Pt5SiSb [P4/mmm], r2SCAN structure
functional: LAK
v$_F$ (Fermi-surface average): 5.28 ×10⁵ m/s

CsCl-type CuPd
functional: RPBE
lattice parameter a: 3.046 Å
measured: a = 2.995 Å (CsCl type (B2))

trimethyl(pyrrolidino)silane adsorbed on W(110), with half a layer of O in threefold hollows (2×1), molecularly adsorbed at 0.88 per nm²
functional: r²SCAN+rVV10
remark: not checked against measurements
E$_{ads}$ (negative for stable adsorption): -1.05 eV

anti-aligned van der Waals bilayer of HfS$_2$ with an AbC bottom layer and a CbA top layer, in-plane lattice strained -4% along both axes, site letters run upward, cations lowercase and anions uppercase
functional: optB86b-vdW
remark: not checked against measurements; sensitive to the choice of valence shells
relative stacking energy (AbC AcB set to zero): 58.33 meV per unit cell
van der Waals gap (distance between facing atomic planes): 3.450 Å

amorphous ternary oxide containing indium and zinc in a mole ratio of 1 to 2, O atom (bonded to 2 In and 2 Zn at 1.92 to 2.16 Å), sample 1, generated by quenching, no defect introduced
functional: DFT (r2SCAN)
remark: such values missed their lab check; a learned potential made the glass
electric quadrupole coupling constant C_Q of the O-17 nucleus: 1.93 MHz
quadrupole asymmetry parameter η: 0.59

wurtzite AlN co-doped with Be (12.5% of cation sites) and Si (12.5% of cation sites), no applied stress, one SQS realization with cell contents Al$_{36}$Be$_6$Si$_6$N$_{48}$, uniformly poled (one domain)
functional: r²SCAN+rVV10
remark: not checked against measurements
e$_{33}$: 1.26 C m⁻²
e$_{31}$: -0.50 C m⁻²
e$_{15}$: -0.25 C m⁻²
e31,f piezoelectric coefficient of a substrate-clamped film: -0.85 C m⁻²

an isolated pair of neutral Rh and Os atoms, lowest electronic state found, relative to the separate atoms
functional: scalar-relativistic r²SCAN
remark: not checked against measurements; lacks spin-orbit coupling, which matters here
pair potential V(r) at r = 1.8 Å: 0.028 eV
pair potential V(r) at r = 2 Å: -2.974 eV
pair potential V(r) at r = 2.2 Å: -3.569 eV

Zn-doped Σ3 (112)[1$\bar{1}$0] symmetric tilt grain boundary of fcc Cu, on Cu sites, solute coverage 1.6 atoms/nm²
functional: PBEsol + Landauer transport
remark: the same calculation in r2SCAN missed its lab check on pure metals' clean boundaries; may not be converged
Δγ$_{GB}$ (specific resistance change from the clean GB): 0.005 fΩ m²
RA product: 0.109 fΩ m²
mean probability of electron backscattering at the interface: 11.0 %
area-normalised Landauer conductance, G/A: 1.004 ×10¹⁵ S/m²

O-precovered Rh(111) (4.0 O per nm²) with adsorbed Rh(CO)$_3$, lateral cell area: 1.01 nm²
functional: RPBE//rev-vdW-DF2
remark: the same calculation in rev-vdW-DF2 missed its lab check on clean surfaces; the layer rearranges into a higher form than its reference, and a lower one may exist; the search may have missed a lower arrangement of the layer
formation energy ΔE$_f$ with respect to solid rhodium and gaseous CH$_4$, H$_2$O and H$_2$: 5.36 eV
ΔE$_{ads}$ relative to the clean surface (positive = weaker adsorption): 0.67 eV

isolated neutral B–B atom pair, energetically lowest electronic state obtained
functional: scalar-relativistic r²SCAN
energy of the HOMO with the atoms 0.25 Å apart: -11.99 eV
energy of the HOMO with the atoms 0.3 Å apart: -11.88 eV
energy of the HOMO with the atoms 0.35 Å apart: -11.72 eV
energy of the HOMO with the atoms 0.4 Å apart: -11.50 eV
energy of the HOMO with the atoms 0.45 Å apart: -11.12 eV
energy of the HOMO with the atoms 0.5 Å apart: -10.81 eV

amorphous mixed oxide of indium, gallium and zinc in the atomic proportions 1:3:2, O atom (neighbours Ga at 1.88 Å (which has 3 O), Ga at 1.88 Å (4 O), Zn at 1.96 Å (4 O); 2.75 Å from the defect) at an O vacancy (charge +1; the missing O was bonded to 3 In and 1 Ga; nearest metals Ga at 1.8 Å, In at 2.4 Å, In at 2.5 Å, In at 2.6 Å and Zn at 3.0 Å)
functional: LAK on r²SCAN geometries
remark: not checked against measurements; a learned potential made the glass; this form is never the stable one in HSE06
isotropic ¹⁷O hyperfine constant a$_{iso}$: -72.4 MHz
smallest-magnitude ¹⁷O A-tensor principal component: -63.0 MHz
intermediate-magnitude ¹⁷O A-tensor principal component: -63.2 MHz
oxygen-17 principal hyperfine parameter A of largest magnitude: -91.2 MHz

amorphous Ga2O3, O atom (bonded to 3 Ga at 1.83 to 1.98 Å) (the lower in coupling of 2 such), defect-free, quenched sample 1
functional: LAK on r²SCAN geometries
remark: such values missed their lab check; a learned potential made the glass
electric quadrupole coupling constant C_Q of the O-17 nucleus: 5.17 MHz